{"formula": "hexagonal LaTiSi3 (lanthanum titanium silicide)", "sg": "No. 194", "xc": "r2SCAN", "theoretical band gap [eV]": 0.00}
{"formula": "monoclinic ClNbO2", "sg": "No. 11", "xc": "HSE06", "theoretical band gap [eV]": 3.90}